LiLa2NbO6 (P21/c), (010) surface, 8.6 Å film | r2SCAN meta-GGA | E$_{vac}$ − E$_{VBM}$ 5.7 eV
Nb$_6$SnS$_8$ (P-3) | optB86b-vdW | density of states within about 0.4 eV of the Fermi energy 0.341 states/eV per atom
HfZr$_3$Nb (P-1) | DFT (PBEsol) | density of states within about 0.2 eV of the Fermi energy 1.333 states/eV per atom | G$_{VRH}$ 28.96 GPa | Hill-averaged Young's modulus 79.62 GPa | Poisson's ratio from the Hill-averaged bulk and shear moduli 0.375 | longitudinal sound velocity v$_l$ (polycrystalline) 4.101 km/s | v$_t$ (polycrystal) 1.835 km/s
Ca$_2$PtPd$_3$Al$_4$ (P-4m2), neutral point defect C$_{\mathrm{i}}$, 30-atom simulation cell, with respect to the elemental phases | optPBE-vdW (remark: doubtful: it includes the strain energy of another functional's geometry) | E$_f$ 2.0 eV
Mg$_2$La$_3$Pt$_2$AuIn (Amm2), (010)-oriented surface, 13.2 Å thick film | r2SCAN+SOC (remark: doubtful: it includes the strain energy of another functional's geometry) | surface formation energy 1.2 J m-2
orthorhombic lanthanum tantalate, (110)-oriented surface, 3.8 Å thick film | HSE06 hybrid DFT | calculated lowest direct bandgap 5.578 eV
NbV$_3$O$_8$ (C2/m) | r2SCAN-L | magnetic moment per atom 0.3 Bohr magnetons per atom
CdHgTe2 (P3m1), Zn substituting for Hg (site 2 of 2), 1 in 8 | r2SCAN meta-GGA | substitution energy E$_{sub}$ -0.6 eV
CoTeI (Pmmn) | PBEsol+DMFT | long-time d-shell moment in the paramagnet (maximum over sites) 0.200 Bohr magnetons | largest unscreened (instantaneous) d-shell local moment 1.357 Bohr magnetons | quasiparticle mass enhancement factor m*/m$_b$ 1.536
Cs$_2$K$_2$ZnSb$_2$ (R-3m), point defect As$_{\mathrm{Sb}}$, sublattice concentration 1/8 | DFT-LDA (remark: doubtful: it includes the strain energy of another functional's geometry) | substitution energy E$_{sub}$ 0.0 eV
MoGeSi (P4/nmm), (100)-oriented surface, 5.1 Å thick film | HSE06 hybrid DFT | density of states within about 0.2 eV of the Fermi energy 0.397 states/eV per atom
Mn8N (Fm-3m), (111) surface, 4.1 Å film | DFT (PBEsol) (remark: doubtful) | magnetic moment per atom 0.3 Bohr magnetons per atom